Computed values

[r2SCAN meta-GGA] HfO₂ (polar orthorhombic, Pca2_1) co-doped with Y on 6.25% and Gd on 6.25% of cation sites, with charge-compensating vacancies on 3.12% of the O sublattice, stress-free, one quasi-random Hf28Y2Gd2O62 cell, uniform polarization reversal with oxygen crossing the cation planes, through Pbcm (remark: the same calculation in r2SCAN+rVV10 missed its lab check; real films switch at far lower fields): intrinsic coercive field from the path's steepest slope (forward) = 23.7 MV/cm, intrinsic coercive field from the path's steepest slope (backward) = 30.6 MV/cm
[r²SCAN+rVV10] bare W(110), surface W atom (bonded to 10 W, and to P of the adsorbate; 0.1 Å above the adsorbate-free surface's top heavy atom) beside intact adsorbed PH3, coverage 0.88 per nm² (remark: at best metastable, as a reacted form is lower): shortest bond length W-W = 2.75 Å, longest bond length W-W = 3.17 Å, bond length W-P (to the adsorbate) = 2.47 Å
[PBE0-D3(BJ)//ωB97X-D3(BJ)] NiPr₂⁺ (rearranged structure) + PCl₂⁻ ion-pair channel of electron collisions with PCl₂(NiPr₂) in the gas phase (remark: not checked against measurements): thermochemical threshold energy at 0 K = 6.12 eV
[r²SCAN+rVV10//rev-vdW-DF2] reaction Ru(CH2CHCHCH2)(PhEt)* → Ru(PhEt)* + CH2CHCHCH2* on Ru(0001) precovered with 0.6 PhEt per nm², 1.59 nm² cell, PhEt: ethylbenzene (remark: the same calculation in rev-vdW-DF2 missed its lab check on clean surfaces' barriers; a bond is so stretched that an adsorbate may be little more than its pieces; the barrier may be far too high, as the path may not begin at the reactant's lowest pose; DFT didn't follow the whole path): activation barrier from the adsorbed reactant = 0.77 eV
[PBEsol on r²SCAN geometries] amorphous HfO2 with 6.7 OH per nm², then modified (added HCl: 6.7 per nm²), recoil ejection of H3O from the surface, kick along the outward normal to the group H3O as a whole, which has no covalent bonds to the surface and whose O lies 0.41 Å below the highest atom, 1.19 nm² cell at 0 K (remark: not checked against measurements; it's an ion on the surface but leaves neutral, so this includes moving an electron; a learned potential made the glass): frozen-atom removal energy (to take neutral H3O far away with every atom frozen) = 6.54 eV
[r²SCAN on r²SCAN+rVV10 geometries] bare Ta(110) slab, surface Ta atom (bonded to 10 Ta, and to Si and Cl of the adsorbate; 0.1 Å above the adsorbate-free surface's top heavy atom; Ta-Ta 2.79 to 3.56 Å, Ta-adsorbate Si 2.50 Å, Ta-adsorbate Cl 2.54 Å) beside reacted SiHCl3 (split into ClSi (on Ta), H (on Ta) and 2 × Cl (on Ta)), coverage 0.81 per nm² (remark: other products may be lower): Bader charge of Ta (ground state) = 0.24 e, Bader charge of Ta (with the core hole, counting its charge) = -0.51 e
[HSE06 hybrid DFT] S on N's site with added H near the interface of Al2O3 on GaN(0001), 4.1 Å into the GaN from interface 1, the Ga face, (0001), of GaN against Al2O3 (remark: one site in one model; its depth differs with its charge): net spin moment (charge state +2) = 0.00 μB
[PBEsol on HSE06 geometries] beta-Ga₂O₃ in C2/m, calcium on the gallium site next to an oxygen monovacancy (Ca_Ga–V_O), charge +2, spin 1/2, on the Ga site with 4 O at a mean 1.84 Å and the O site with 3 Ga at a mean 1.91 Å, about C1 symmetry, nucleus: Ga with 4 O at 1.81 to 1.90 Å, 1.9 Å from the atom with the most spin: quadrupole coupling eQVzz/h of ⁶⁹Ga = 25.0 MHz, net spin on the atom (in its Voronoi cell) = -0.004 electrons
[HSE06 hybrid DFT] Si vacancy near the interface between SiO₂ and relaxed Si₀.₂₅Ge₀.₇₅(001), 1.0 Å into the Si0.25Ge0.75 from interface 1, at a site bonded to 1 Ge + 1 O + 2 Si, Fermi level at the VBM of Si0.25Ge0.75, against Si (remark: one site in one model; the defect moves or rebonds away from this site; its rebonding leaves an atom further out short of a bond; not converged with the cell's size; not checked against measurements): formation energy (charge -3) = 5.20 eV
[RPBE] B1 TaC, hafnium on the tantalum site (Hf_Ta) (remark: not checked against measurements): isotropic principal value of the elastic dipole (positive if it expands the crystal) = 4.6 eV
[r²SCAN+rVV10] bare Rh(111), band of the up-and-down vibration of H bonded to three Rh (mixed with the in-plane vibration of H bonded to three Rh; one mode per cell) at the reacting site after the step SiH2Cl* → SiH2* + Cl* (earlier: SiH2Cl2 dissociates at its bond to Cl), 1.0 nm² cell (remark: not checked against measurements; the product may have lower forms): infrared intensity (per cell, field normal to the surface) = 0.0 km/mol
[RPBE//rev-vdW-DF2] CH₃ adlayer on Al-terminated NiAl(100), 1.0 nm² cell (remark: not checked against measurements): mean adsorption energy per adsorbate (negative if bound) (1.0 per nm²) = -2.31 eV, mean adsorption energy per adsorbate (negative if bound) (6.0 per nm²) = -2.17 eV, mean adsorption energy per adsorbate (negative if bound) (7.0 per nm²) = -2.09 eV, mean adsorption energy per adsorbate (negative if bound) (8.0 per nm²) = -2.01 eV, mean adsorption energy per adsorbate (negative if bound) (9.0 per nm²) = -1.89 eV, mean adsorption energy per adsorbate (negative if bound) (10.0 per nm²) = -1.68 eV
[HISS] V_O defect in the interface region of a-HfO₂ on a-Al₂O₃, 5.5 Å into the amorphous HfO2 from interface 1 (remark: one site in one model; shallow levels aren't counted; a lower structure may be missing): stable charge with the Fermi level at the VBM of amorphous HfO2 = 2 e, stable charge with the Fermi level at the CBM of amorphous HfO2 = 0.00 e
[r²SCAN+rVV10 with HSE06 band edges] cubic Mg₃CdTe₄ in P4̄3m, hydrogen at an interstitial site (Hᵢ), an ordered alloy (remark: a lower state may be missing; spin-orbit coupling matters here, and is left out; the host's gap may be too narrow): transition level above valence band (+1/-1) = 1.39 eV, transition level below conduction band (+1/-1) = 1.36 eV
[r²SCAN+rVV10] otherwise H-covered Si(001)-2×1, band of the bend of GeH bonded to three Si (2 modes per cell) at the reacting site before the step I* + H* → HI(g) (at facing atoms of two dimer rows (Si-I and Ge-H)), 2.4 nm² cell (remark: not checked against measurements): infrared intensity (per cell, field normal to the surface) = 0.2 km/mol
[RPBE + transition-state theory with a kT/h prefactor] threefold-coordinated Si atom with one dangling bond and three Si neighbours, near the interface between SiO₂ and Si(001) (model no. 3), 0.8 Å into the Si from interface 2, total charge 0, reaction: Si• + NH3 → Si-NH2 + H (remark: one path at one site in one model; the bonds that change differ from those named; the released atom ends up bonded, not free; the products have a lower arrangement; not checked against measurements): log10 of the zero-point-corrected reverse rate per second (at 125 °C) = 6.5, log10 of the zero-point-corrected reverse rate per second (at 400 °C) = 9.4
[rev-vdW-DF2] SiI4 adsorbed on bare cubic TaN(100), distorted, coverage 0.65 per nm², intact (remark: the same calculation in r2SCAN+rVV10 missed its lab check; partly dissociated, with a bond stretched by over 18%; the thin slab distorts; the surface is metastable, as it has a lower form; at best metastable, as a reacted form is lower in r2SCAN+rVV10): adsorption energy (negative if bound) = -4.62 eV
[LAK with a full core hole on r²SCAN geometries] non-crystalline In–Ga–Zn oxide with [In]:[Ga]:[Zn] = 1:3:2, O atom (neighbours Ga at 1.91 Å (which has 4 O), Ga at 1.94 Å (5 O), Zn at 2.01 Å (4 O)), defect-free, quenched sample 8, 1 eV broadening, energy scale calibrated to ZnO's measured peak (remark: such values missed their lab check; a learned potential made the glass): onset of the O K-edge absorption (where the cross-section reaches 0.25 Mb) = 532.19 eV, centroid of the O K-edge absorption (over 528 to 548 eV) = 538.35 eV, peak energy of the O K-edge absorption (1st of 4 peaks) = 534.1 eV, peak energy of the O K-edge absorption (2nd of 4 peaks) = 538.6 eV, peak energy of the O K-edge absorption (3rd of 4 peaks) = 540.6 eV, peak energy of the O K-edge absorption (4th of 4 peaks) = 544.6 eV
[PBE0-D3(BJ)//ωB97X-D3(BJ)] the gas-phase dissociation NbF4(OiPr) → NbF4 + OiPr (remark: not checked against measurements): bond dissociation energy at 0 K = 3.90 eV
[PBEsol on rescaled r²SCAN geometries] one additional B atom incorporated in an amorphous TiN matrix, in one cell, at the most stable site, with nearby atoms N 1.48, Ti 2.23, Ti 2.43, Ti 2.44, Ti 2.48, Ti 2.58, Ti 2.63, Ti 2.67, Ti 2.83 Å away, without zero-point energy (remark: not checked against measurements; a learned potential made the glass): solution energy at the most stable site (per atom, from α-rhombohedral B) = -0.53 eV
[r2SCAN meta-GGA] HfZrO₄ in Pc, aluminum on the hafnium site next to fluorine on the oxygen site (Al_Hf–F_O), polar orthorhombic phase, Hf and Zr in alternate (001) planes, charge -2, on the O site with 2 Hf at 2.04 to 2.13 Å and 1 Zr at 2.17 Å, atom: F with 1 Al at 1.92 Å, 1 Hf at 2.37 Å and 1 Zr at 2.63 Å, part of the defect: Bader charge of F (ground state) = -0.87 e
[HSE06 hybrid DFT] C dangling bond (backed by three Si, a C adatom over a second-layer C) with added OH near the interface of SiO2 on the polar faces of 4H-SiC, 0.4 Å into the amorphous SiO2 from interface 1, the Si face, (0001), of 4H-SiC against SiO2 (remark: one site in one model; a lower structure may be missing; the defect moves or rebonds away from this site; its depth differs with its charge; this method missed its lab check): transition level above valence band of 4H-SiC (+2/0) = 0.79 eV
[rev-vdW-DF2//r²SCAN+rVV10] C54-type TiSi₂(001), clean and reconstructed, after O adsorption at 11.5 nm⁻², removal of one surface atom as TiO2(g), 1.57 nm² cell (remark: not checked against measurements; a rebuilt layer, which a real surface needn't reach; an upper bound; r2SCAN+rVV10's magnetism here may be an artefact): removal energy (at the easiest site found, with any ligands taken from the surface) = 7.03 eV
[r2SCAN meta-GGA] amorphous Ga-Zn oxide (Ga:Zn = 2:1), O atom (bonded to 2 Ga and 1 Zn; 2.87 Å from the defect) at interstitial H (charge -1; as H on metal; nearest metals Zn at 1.7 Å, Zn at 1.7 Å, Ga at 2.5 Å, Ga at 3.1 Å and Ga at 3.3 Å) (remark: not checked against measurements; a learned potential made the glass; usually not the lowest form at this charge; includes a lasting rearrangement of the glass; without the cell's charged background, about 0.2 eV higher per unit of positive charge; with the core hole its sign may differ): initial-state O 1s binding-energy shift (relative to its element's mean in the defect-free film) = 0.19 eV, initial-state O 1s binding-energy shift (relative to the same atom without the defect) = 0.16 eV